formula	system	functional	remark	exit angle of the reflected H (from the normal) [degrees]	scattering angle of the reflected H (from its incident direction) [degrees]
bare monoclinic HfO2(-111)	one impact of a neutral 5 eV H atom, incident along the normal, aimed at a point 0.1 Å from the highest Hf atom, on a line that passes 1.69 Å from O at the top and 0.10 Å from Hf 0.9 Å below the top, slab at 0 K	r²SCAN molecular dynamics	not checked against measurements; one trajectory, not a mean	15	165